## RuHOF3 adsorbed on Ru(0001)
rev-vdW-DF2 results
remark: this method missed its lab check
formation energy ΔE_f with respect to solid ruthenium and gaseous HF, H2O and H2: -0.09 eV

## low-density a-InGaZnO4 (ρ = 5.53 g/cm³), O atom (bonded to 3 In and 1 Zn at 1.98 to 2.40 Å), melt-quench model no. 6, without defects
r²SCAN with semicore states results
remark: such values missed their lab check; a learned potential made the glass
¹⁷O NMR quadrupolar coupling parameter C_Q: 3.90 MHz

## bare (111) surface of Cu2O, ordered monolayer of the thiol C6HF5S (R-SH → RS* + H*, R = pentafluorophenyl, H* on a surface anion), coverage 3.23 molecules nm⁻², 2 per surface cell
r²SCAN+rVV10 on rev-vdW-DF2 geometries results
remark: this kind of calculation missed its lab check; such changes were mostly too negative; a non-stoichiometric surface may be more stable; the molecules pull a cation off the surface, and may etch it
work function change upon coating (vacuum level shift, no band bending): 0.05 eV

## Si(111), with one F on each top Si atom, etch step (*Si)3Si• + HBr(g) → (*Si)3SiBr + H(g) (the dangling bond taking Br from HBr), 1.15 nm² cell
HSE06-D3(BJ)//r²SCAN+rVV10 with a ωB97M-V cluster correction results
remark: not checked against measurements
adsorption energy of the reactant in the initial state, negative when bound: -0.29 eV
energy change of reaction, separated reactants to products after desorption: 0.21 eV
final-state energy before desorption, relative to the separated reactants: 0.26 eV
E_des(product): -0.06 eV

## monoclinic ZrO2 (P21/c), interstitial H next to interstitial H, charge +1, spin 1/2, about C1 symmetry, nucleus: O with 4 Zr at 2.15 to 2.27 Å, 3.87 Å from the atom with the most spin
HSE06 hybrid DFT results
remark: this charge is never the stable one
¹⁷O isotropic hyperfine coupling constant: -0.78 MHz
¹⁷O dipolar hyperfine coupling T (A∥ = a_iso + 2T): -2.73 MHz
¹⁷O quadrupole coupling constant: -0.63 MHz
asymmetry parameter η: 0.42
Voronoi spin population of the atom: 0.029 electrons
l = 1 component of the spin population in the atom's PAW sphere: 0.009 electrons

## the gas-phase dissociation MoCp(allyl)(CO)2 → MoCp(allyl)(CO) + CO
ωB97M-V//ωB97X-D3(BJ) results
remark: not checked against measurements; far from the other functionals; a ground state's spin is unsure
bond dissociation energy at 0 K: 1.89 eV

## wurtzite BeO (P63mc), interstitial H
r2SCAN meta-GGA results
distance between H and its nearest neighbor O in the +1 charge state: 0.96 angstrom
distance between H and its nearest neighbor Be in the -1 charge state: 1.43 angstrom

## clean surface of amorphous Al2O3, reaction Al* + TaCl5(g) → [1 Ta in Al's place, with 2 Cl adsorbed]* + AlCl3(g) at a top Al atom (originally bonded to 3 O), surface area of 1.11 nm² per cell
r²SCAN+rVV10 results
remark: not checked against measurements; one patch of a glass that a learned potential made
calculated reaction energy of the conversion reaction: -1.68 eV

## zincblende Si0.5Ge0.5, iron in an interstitial position (Fe_i), an ordered alloy, charge +1, spin 3/2, about C3v symmetry, nucleus: Si with 4 Ge at 2.40 Å, 4.65 Å from the atom with the most spin, mean of 3 alike
HSE06 hybrid DFT results
remark: the isotropic part lacks core polarization
²⁹Si isotropic hyperfine coupling constant: -3.14 MHz
axial spin-dipolar term b of the ²⁹Si A-tensor (A∥ = a_iso + 2b): -0.39 MHz

## quartz (SiO2) (P3221), boron substitutional on silicon next to a tin substitutional on silicon (B_Si–Sn_Si), charge 0, spin 1/2, about C1 symmetry, nucleus: Sn with 4 O at 1.90 to 1.97 Å, part of the defect, 1.97 Å from the atom with the most spin
HSE06 hybrid DFT results
remark: the isotropic part lacks core polarization
A(¹¹⁹Sn) principal value (smallest in magnitude): 190 MHz
intermediate-magnitude principal component of the tin-119 hyperfine interaction: 212 MHz
largest-magnitude principal value of the ¹¹⁹Sn hyperfine tensor: 227 MHz

## H-free amorphous silicon oxycarbide with 9 at.% C (Si42C10O64 model), one Xe atom, in the ring of 7 Si and 7 O forming one cell's limiting constriction, whose centre lies 2.31 Å from the nearest atom of the undistorted network, shortest contact 2.70 Å for Xe···O
transition-state theory on r²SCAN+rVV10 results
remark: not checked against measurements; the glass is a bond-switching model; may hold only below about 10^3 Pa; uncertain by an order of magnitude or more; a real film may be far more permeable
decimal logarithm of the permeability P (mol m⁻¹ s⁻¹ Pa⁻¹) of that simulation cell in the dilute-gas limit at 25 °C: -59.8

## gaseous SeCl2⁻, doublet, anion of: selenium dichloride
ωB97X-D3(BJ) results
distance between the central Se atom and a coordinating Cl atom: 2.396 angstrom
Cl–Se–Cl angle: 158 deg

## the Σ5 (001) twist grain boundary in fcc Au
DFT (PBEsol) results
remark: not checked against measurements
work of separation, W_sep: 1.96 J/m2

## intermediate of the gas-phase ligand exchange AlCl3 + Al(N(CH3)2)3 → Al(N(CH3)2)Cl2 + Al(N(CH3)2)2Cl, total spin 0, having both the existing and the new bonds
ωB97X-D3(BJ) results
distance between the Al and Cl atoms that become bonded in the reaction: 2.33 angstrom
Mayer bond order of the Al–Cl bond formed in the reaction: 0.56

## Wulff shape of tetragonal (P42/nmc) Hf0.5Zr0.5O2, indexed on the primitive cell, bare, built from the faces (001), (100), (101), (110), (112)
r²SCAN+rVV10 results
remark: not checked against measurements
area share of the (101) faces: 76 %
area share of the (001) faces: 8 %
area share of the (110) faces: 6 %
area share of the (100) faces: 9 %
area share of the (112) faces: 0.0 %

## Ag (Fm-3m), In-Pt pair (In on Ag's site and Pt on Ag's site), 108-atom host supercell
PBEsol on rescaled r²SCAN geometries results
remark: the same calculation in r2SCAN missed its lab check on indium's pairs in Cu and Ag
E_bind for the most energetically favourable geometry found (positive if bound): 0.113 eV

## GeAsSe (Pnna), interstitial Al, with the pure elements as reservoirs
rev-vdW-DF2 with HSE06 band edges results
remark: a lower state may be missing; not checked against measurements
formation energy (E_F = E_g/2): 1.05 eV
defect charge state q (E_F at midgap): 1 e

## a-InGaZnO (In:Ga:Zn = 2:2:1), Ga atom (bonded to 4 O; 2.49 Å from the defect) at interstitial H (charge -1; as a hydroxyl; nearest metals Zn at 2.5 Å, Ga at 2.5 Å, In at 2.7 Å, Ga at 2.8 Å and Ga at 2.8 Å)
HSE06 on r²SCAN geometries results
remark: such values missed their lab check; a learned potential made the glass; metals trap two of the electrons, and in HSE06 such forms are almost never as stable as charge +1
quadrupole interaction constant C_Q of the ⁷¹Ga nucleus: -12.7 MHz

## cyclo[CH2CH2CH2CH2CHCH] on Si-terminated C54 TiSi2(111)
r²SCAN+rVV10//rev-vdW-DF2 results
remark: the same calculation in rev-vdW-DF2 missed its lab check on binding energies
adsorption Gibbs free energy ΔG_ads(T, p) at T = 200 °C and p = 10 Pa, harmonic approximation: 0.45 eV
adsorption Gibbs free energy ΔG_ads(T, p) at T = 300 °C and p = 10 Pa, harmonic approximation: 0.73 eV
adsorption Gibbs free energy ΔG_ads(T, p) at T = 400 °C and p = 10 Pa, harmonic approximation: 1.01 eV

## CH3NC(CH2)NCH3* dissociation to CH3NCNCH3* and CH2* on Si-precovered, Si-terminated CoSi2(111) (16.1 added atoms/nm²), in-plane cell area 1.12 nm²
RPBE//rev-vdW-DF2 results
remark: the barrier may be too high, as the path starts above the reactants' lowest state; the surface itself rearranges
energy barrier for the surface reaction from the adsorbed initial state: 1.86 eV
reverse barrier height, E_b,rev, from products at infinite separation on the surface: 1.05 eV

## amorphous In-Zn oxide (In:Zn = 1:1), In atom (bonded to 4 O; to 5 O without the defect; 2.71 Å from the defect) at an O vacancy (charge +2; the missing O was bonded to 3 In and 1 Zn; nearest metals Zn at 2.1 Å, In at 2.2 Å, In at 2.5 Å, In at 2.7 Å and Zn at 3.4 Å)
LAK on r²SCAN geometries results
remark: such values missed their lab check, which had only other elements; a learned potential made the glass
C_Q (e²qQ/h) of ¹¹⁵In: -290 MHz

## gas-phase dissociative electron attachment e⁻ + SiF2(OEt) → SiF2 + OEt⁻
ωB97M-V//ωB97X-D3(BJ) results
remark: not checked against measurements
thermochemical threshold at 0 K: 1.06 eV

## Ti solute at the Σ9(221)[1-10] STGB in fcc Rh, most favorable segregation site, 1 solute per 0.87 nm²
r2SCAN meta-GGA results
distance between the titanium solute and its closest rhodium neighbor: 2.62 angstrom
Bader charge of the Ti solute: 1.56 e
Ti solute Voronoi volume: 13.6 Å^3

## reaction Ni(dmap)* → Ni(CH3N(CH3)CH2C(CH3)O)* + H* on Ni(111), dmap: 1-dimethylamino-2-propoxide
harmonic transition-state theory on rev-vdW-DF2 results
remark: this method missed its lab check on barriers
log10 of the forward rate constant in s⁻¹ at 200 °C: 5.8
log10 of the forward rate constant in s⁻¹ at 300 °C: 7.2
log10 of the forward rate constant in s⁻¹ at 400 °C: 8.2
log₁₀(k_−1/s⁻¹), reverse step, per site with θ = 1 for each reacting adsorbate, T = 300 °C: 5.8

## prereaction complex for the addition MoOF4(g) + NH3(g) → Mo(NH2)(OH)F4(g), S = 0
r²SCAN-D4//ωB97X-D3(BJ) results
remark: not checked against measurements
H_rel (298 K, separated reactants as zero): -56.0 kJ mol⁻¹

## amorphous In2O3, In atom (bonded to 6 O; 2.51 Å from the defect) at interstitial H (charge -1; as H on metal; nearest metals In at 1.8 Å, In at 2.0 Å, In at 2.5 Å, In at 3.3 Å and In at 3.7 Å)
HSE06 on r²SCAN geometries results
remark: such values missed their lab check, which had only other elements; a learned potential made the glass; usually not the lowest form at this charge; the sign means little, as η is near 1
C_Q (e²qQ/h) of ¹¹⁵In: -213 MHz

## gas-phase dissociative ionization e⁻ + Ir(MeCp)(C2H4) → Ir(C2H4) + MeCp⁺ + 2 e⁻
ωB97M-V//ωB97X-D3(BJ) results
remark: not checked against measurements; a ground state's spin is unsure
thermochemical threshold at 0 K: 11.89 eV

## second transition state in the aqueous cleavage of the In-O bond of In(OH)2(H2O)-OZn(OH)(H2O)2 (a cluster model of an oxide of In, Ga, Zn or Sn, such as IGZO or ITO) by HF2⁻, 3 further explicit waters, etchant at 1 mol/L, a path on which the metal first binds the new group; at this point: In-F forms
B3LYP-D4/C-PCM results
In(central)–O(leaving) bond length: 2.172 angstrom
magnitude of the unstable-mode frequency: 79 cm⁻¹
incipient In–F bond length: 3.042 angstrom
angle of the bond being formed to the leaving-group bond: 88 deg

## gas-phase negative ion formation via e⁻ + Mo(O)HCl → Mo(O)H + Cl⁻
B2GP-PLYP-D3(BJ)//ωB97X-D3(BJ) results
remark: not checked against measurements
thermochemical threshold at 0 K: 1.22 eV

## O at an interstitial site in amorphous In-Ga-Zn oxide (In:Ga:Zn = 1:3:2 at. ratio), charge 0, as a peroxide ion, with O bonded to Ga at 1.89 Å, In at 2.13 Å, and O bonded to Ga at 1.93 Å, In at 2.55 Å
r2SCAN meta-GGA results
remark: a learned potential made the glass
interatomic distance in the O–O bond: 1.475 angstrom
highest harmonic vibrational frequency of the defect atoms (host fixed): 883 cm⁻¹
mean Bader atomic charge Q_B of the specified O atoms: -0.69 e

## isolated neutral La–Bi atom pair, stationary La atom bombarded by Bi at the stated lab energy, classical treatment, repulsive wall only, lowest state found
scalar-relativistic r²SCAN results
remark: not checked against measurements
nuclear stopping cross section at 250 eV: 803 eV Å²
nuclear stopping cross section at 751 eV: 1520 eV Å²
nuclear stopping cross section at 2504 eV: 2880 eV Å²
nuclear stopping cross section at 7513 eV: 4800 eV Å²

## GaN(0001) after 1.9 HCl per nm² adsorb on a surface having three Ga–OH and one Ga–H2O per four top-layer Ga atoms, removal of one surface atom as NH3(g), surface area of 1.05 nm² per cell
RPBE//r²SCAN+rVV10 results
remark: not checked against measurements; a rebuilt layer, which a real surface needn't reach; an upper bound; the polar slab has an unscreened field; the starting surface has a lower form
ΔE_rem (minimum over sites found, any ligands supplied by the surface): 0.25 eV